Calculated properties

| Compound | Case | Method | Remark | Result |
|---|---|---|---|---|
| amorphous InGaO_x (In/Ga = 2/1) | O atom (bonded to 3 In and 1 Ga; 2.96 Å from the defect) at an O vacancy holding one H (charge +1; as H on metal; the missing O was bonded to 4 In; nearest metals In at 2.0 Å, In at 2.2 Å, In at 2.3 Å, In at 2.6 Å and In at 3.6 Å) | LAK on r2SCAN geometries | such values missed their lab check; a learned potential made the glass | NQCC C_Q for ¹⁷O 1.99 MHz |
| amorphous In-Ga-Zn oxide (In:Ga:Zn = 2:1:3) | O atom (bonded to 1 In and 2 Ga at 1.83 to 2.20 Å), defect-free, quenched sample 3 | LAK on r2SCAN geometries | such values missed their lab check; a learned potential made the glass | NQCC C_Q for ¹⁷O 3.53 MHz |
| amorphous In-Ga-Zn-O (In:Ga:Zn = 1:3:6) | O atom (bonded to 2 Ga and 1 Zn at 1.79 to 1.95 Å), quenched sample no. 8, free of defects | r2SCAN with semicore states | such values missed their lab check; a learned potential made the glass | NQCC C_Q for ¹⁷O 3.95 MHz |
| amorphous GaZnO_x (Ga/Zn = 1/1) | O atom (bonded to 2 Ga and 2 Zn; 3.36 Å from the defect) at an O vacancy holding one H (charge +1; as H on metal; the missing O was bonded to 1 Ga and 2 Zn; nearest metals Zn at 1.7 Å, Zn at 2.0 Å, Ga at 2.9 Å, Ga at 3.0 Å and Ga at 3.4 Å) | HSE06 on r2SCAN geometries | such values missed their lab check; a learned potential made the glass | NQCC C_Q for ¹⁷O 2.96 MHz |
| amorphous In-Ga-Zn oxide (In:Ga:Zn = 1:1:2) | O atom (bonded to 1 Ga and 3 Zn; 3.96 Å from the defect) at interstitial H (charge -1; as H on metal; nearest metals Zn at 1.6 Å, Zn at 1.9 Å, Ga at 2.5 Å, Zn at 2.6 Å and Ga at 3.0 Å) | r²SCAN | such values missed their lab check; a learned potential made the glass; usually not the lowest form at this charge | NQCC C_Q for ¹⁷O 2.15 MHz; quadrupolar asymmetry parameter η_Q 0.85 |
| amorphous InZnO_x (In/Zn = 1/1) | O atom (bonded to 3 In and 1 Zn; to 2 In and 1 Zn without the defect; 3.60 Å from the defect) at an O vacancy with one H 2.3 Å away (charge -1; as H on metal; the missing O was bonded to 1 In and 3 Zn; the metals nearest to the vacant site are In at 1.9 Å, Zn at 2.0 Å, Zn at 2.2 Å, Zn at 2.2 Å and In at 3.0 Å) | HSE06 on r2SCAN geometries | such values missed their lab check; a learned potential made the glass; it may ionize in a larger cell; metals trap two of the electrons, and in HSE06 such forms are almost never as stable as charge +1 | NQCC C_Q for ¹⁷O 2.74 MHz |
| amorphous InGaO_x (In/Ga = 1/2) | O atom (bonded to 3 Ga; 2.47 Å from the defect) at an O vacancy holding two H (charge +2; as one H on metal and a hydroxyl; the missing O was bonded to 2 Ga; nearest metals Ga at 1.8 Å, Ga at 2.0 Å, Ga at 2.7 Å, In at 3.3 Å and In at 3.5 Å) | HSE06 on r2SCAN geometries | such values missed their lab check; a learned potential made the glass | NQCC C_Q for ¹⁷O 4.33 MHz |
| amorphous InZnO_x (In/Zn = 2/1) | O atom (bonded to 3 In and 1 Zn at 1.94 to 2.50 Å), quenched sample no. 7, free of defects | r2SCAN with semicore states | such values missed their lab check; a learned potential made the glass | NQCC C_Q for ¹⁷O -2.36 MHz |
| amorphous In-Ga-Zn oxide (In:Ga:Zn = 3:1:1) | O atom (bonded to 3 Ga; 3.03 Å from the defect) at an O vacancy holding one H (charge -1; as H on metal; the missing O was bonded to 2 In and 2 Zn; nearest metals Zn at 1.7 Å, Zn at 1.9 Å, In at 2.4 Å, Zn at 2.5 Å and Ga at 3.2 Å) | HSE06 on r2SCAN geometries | such values missed their lab check; a learned potential made the glass; it may ionize in a larger cell; metals trap two of the electrons, and in HSE06 such forms are almost never as stable as charge +1; includes a lasting rearrangement of the glass | NQCC C_Q for ¹⁷O 6.23 MHz |
| amorphous In-Ga-Zn-O (In:Ga:Zn = 3:2:1) | O atom (bonded to 3 In and 1 Zn; 3.64 Å from the defect) at an O vacancy with one H 2.8 Å away (charge -1; as H on metal; the missing O was bonded to 4 In; the metals nearest to the vacant site are In at 1.7 Å, In at 2.0 Å, In at 2.2 Å, In at 2.4 Å and Ga at 3.4 Å) | r²SCAN | such values missed their lab check; a learned potential made the glass; it may ionize in a larger cell; metals trap two of the electrons, and in HSE06 such forms are almost never as stable as charge +1 | NQCC C_Q for ¹⁷O 3.26 MHz; quadrupolar asymmetry parameter η_Q 0.49 |
| amorphous GaZnO_x (Ga/Zn = 5/1) | O atom (bonded to 2 Ga and 1 Zn; 2.92 Å from the defect) at interstitial H (charge -1; as a hydroxyl; nearest metals Zn at 2.5 Å, Ga at 2.5 Å, Ga at 2.5 Å, Ga at 2.6 Å and Ga at 2.8 Å) | HSE06 on r2SCAN geometries | such values missed their lab check; a learned potential made the glass; metals trap two of the electrons; includes a lasting rearrangement of the glass | NQCC C_Q for ¹⁷O 5.31 MHz |
| non-crystalline InGaZnO₄ formed by cooling at 3 kelvin per picosecond | O atom (bonded to 1 In, 1 Ga and 1 Zn at 1.82 to 2.07 Å) (the lower in coupling of 2 such), quenched sample no. 6, free of defects | r2SCAN with semicore states | such values missed their lab check; a learned potential made the glass | NQCC C_Q for ¹⁷O 4.72 MHz |
| amorphous In-Ga-Zn-O (In:Ga:Zn = 2:3:1) | O atom (bonded to 3 Ga at 1.84 to 1.98 Å), quenched sample no. 5, free of defects | r2SCAN with semicore states | such values missed their lab check; a learned potential made the glass | NQCC C_Q for ¹⁷O 5.92 MHz |
| amorphous In-Zn oxide (In:Zn = 1:2) | O atom (bonded to 2 In and 1 Zn; to 3 In and 2 Zn without the defect; 3.47 Å from the defect) at an O vacancy holding one H (charge +1; as H on metal; the missing O was bonded to 3 In and 2 Zn; nearest metals Zn at 1.9 Å, In at 2.1 Å, In at 2.5 Å, In at 2.7 Å and Zn at 2.7 Å) | HSE06 on r2SCAN geometries | such values missed their lab check; a learned potential made the glass | NQCC C_Q for ¹⁷O 2.57 MHz |
| amorphous In-Ga-Zn-O (In:Ga:Zn = 1:3:2) | O atom (bonded to 1 In and 2 Ga; 3.61 Å from the defect) at interstitial H (charge +1; as a hydroxyl; nearest metals Ga at 2.3 Å, Zn at 2.4 Å, Zn at 2.5 Å, Zn at 2.7 Å and Ga at 2.9 Å) | LAK on r2SCAN geometries | such values missed their lab check; a learned potential made the glass; includes a lasting rearrangement of the glass | NQCC C_Q for ¹⁷O 4.61 MHz |
| amorphous InGaO_x (In/Ga = 1/5) | O atom (bonded to 3 Ga; 3.26 Å from the defect) at interstitial H (charge +1; as a hydroxyl; nearest metals Ga at 2.3 Å, Ga at 2.6 Å, Ga at 2.8 Å, Ga at 2.8 Å and Ga at 2.8 Å) | LAK on r2SCAN geometries | such values missed their lab check; a learned potential made the glass | NQCC C_Q for ¹⁷O 5.59 MHz |
| amorphous InZnO_x (In/Zn = 1/3) | O atom (bonded to 1 In and 3 Zn; 3.02 Å from the defect) at an O vacancy (charge 0; the missing O was bonded to 1 In and 3 Zn; nearest metals Zn at 1.6 Å, Zn at 1.8 Å, Zn at 1.8 Å, In at 2.6 Å and Zn at 3.1 Å) | LAK on r2SCAN geometries | such values missed their lab check; a learned potential made the glass | NQCC C_Q for ¹⁷O 2.47 MHz |
| amorphous InGaO_x (In/Ga = 3/1) | O atom (bonded to 4 In at 2.06 to 2.27 Å), quenched sample no. 5, free of defects | LAK on r2SCAN geometries | such values missed their lab check; a learned potential made the glass | NQCC C_Q for ¹⁷O -1.44 MHz |
| amorphous GaZnO_x (Ga/Zn = 1/2) | O atom (bonded to 2 Ga and 2 Zn; 3.62 Å from the defect) at interstitial H (charge +1; as a hydroxyl; nearest metals Zn at 2.3 Å, Zn at 2.5 Å, Ga at 2.6 Å, Zn at 2.8 Å and Ga at 2.9 Å) | r²SCAN | such values missed their lab check; a learned potential made the glass; includes a lasting rearrangement of the glass | NQCC C_Q for ¹⁷O 2.71 MHz; quadrupolar asymmetry parameter η_Q 0.61 |
| amorphous In-Ga-Zn oxide (In:Ga:Zn = 1:1:4) | O atom (bonded to 1 In and 3 Zn at 1.93 to 2.46 Å), defect-free, quenched sample 5 | r2SCAN with semicore states | such values missed their lab check; a learned potential made the glass | NQCC C_Q for ¹⁷O -1.37 MHz |
| amorphous In-Ga-Zn-O (In:Ga:Zn = 1:4:1) | O atom (bonded to 1 In, 2 Ga and 1 Zn at 1.98 to 2.22 Å), quenched sample no. 4, free of defects | LAK on r2SCAN geometries | such values missed their lab check; a learned potential made the glass | NQCC C_Q for ¹⁷O 3.18 MHz |
| amorphous In-Ga-Zn oxide (In:Ga:Zn = 1:2:1) | O atom (bonded to 2 In and 2 Ga; 2.78 Å from the defect) at interstitial H (charge +1; as a hydroxyl; nearest metals Ga at 2.3 Å, Ga at 2.6 Å, In at 2.7 Å, Ga at 2.8 Å and In at 3.0 Å) | LAK on r2SCAN geometries | such values missed their lab check; a learned potential made the glass | NQCC C_Q for ¹⁷O -1.99 MHz |
| amorphous In-Ga-Zn-O (In:Ga:Zn = 2:1:2) | O atom (bonded to 1 In and 3 Zn at 1.93 to 2.23 Å), quenched sample no. 7, free of defects | LAK on r2SCAN geometries | such values missed their lab check; a learned potential made the glass | NQCC C_Q for ¹⁷O -1.60 MHz |
| amorphous InZnO_x (In/Zn = 1/5) | O atom (bonded to 3 Zn; 2.60 Å from the defect) at interstitial H (charge -1; as H on metal; nearest metals Zn at 1.7 Å, Zn at 1.7 Å, Zn at 2.9 Å, Zn at 3.1 Å and Zn at 3.2 Å) | r²SCAN | such values missed their lab check; a learned potential made the glass; usually not the lowest form at this charge | NQCC C_Q for ¹⁷O 4.47 MHz; quadrupolar asymmetry parameter η_Q 0.76 |
| amorphous GaZnO_x (Ga/Zn = 1/5) | O atom (of a hydroxyl; neighbours Zn at 2.01 Å (which has 4 O), Zn at 2.06 Å (4 O), Zn at 2.10 Å (4 O); H at 0.968 Å; 0.97 Å from the defect) at interstitial H (charge +1; as a hydroxyl; nearest metals Zn at 2.6 Å, Zn at 2.6 Å, Zn at 2.7 Å, Zn at 3.1 Å and Ga at 3.4 Å) | r²SCAN | such values missed their lab check; a learned potential made the glass; includes a lasting rearrangement of the glass | NQCC C_Q for ¹⁷O -6.38 MHz; quadrupolar asymmetry parameter η_Q 0.24 |
| amorphous In-Ga-Zn oxide (In:Ga:Zn = 4:1:1) | O atom (bonded to 2 In and 1 Ga; 2.84 Å from the defect) at interstitial H (charge -1; as H on metal; nearest metals Zn at 1.7 Å, In at 1.8 Å, Ga at 2.8 Å, In at 3.3 Å and In at 3.4 Å) | r²SCAN | such values missed their lab check; a learned potential made the glass; usually not the lowest form at this charge | NQCC C_Q for ¹⁷O 4.67 MHz; quadrupolar asymmetry parameter η_Q 0.66 |
| non-crystalline Ga₂O₃ | O atom (bonded to 3 Ga; 3.70 Å from the defect) at an O vacancy holding one H (charge -1; as H on metal; the missing O was bonded to 3 Ga; nearest metals Ga at 1.7 Å, Ga at 1.9 Å, Ga at 2.1 Å, Ga at 3.1 Å and Ga at 3.3 Å) | r²SCAN | such values missed their lab check; a learned potential made the glass; metals trap two of the electrons; includes a lasting rearrangement of the glass | NQCC C_Q for ¹⁷O 6.59 MHz; quadrupolar asymmetry parameter η_Q 0.15 |
| amorphous GaZnO_x (Ga/Zn = 2/1) | O atom (bonded to 2 Ga and 1 Zn at 1.85 to 1.88 Å) (the higher in coupling of 2 such), quenched sample no. 8, free of defects | r2SCAN with semicore states | such values missed their lab check; a learned potential made the glass | NQCC C_Q for ¹⁷O 5.49 MHz |
| amorphous In-Ga-Zn-O (In:Ga:Zn = 5:1:3) | O atom (bonded to 3 In and 1 Zn; 3.12 Å from the defect) at interstitial H (charge -1; as H on metal; nearest metals Zn at 1.7 Å, In at 1.9 Å, Zn at 2.5 Å, Ga at 2.9 Å and In at 3.2 Å) | HSE06 on r2SCAN geometries | such values missed their lab check; a learned potential made the glass; usually not the lowest form at this charge | NQCC C_Q for ¹⁷O 2.76 MHz |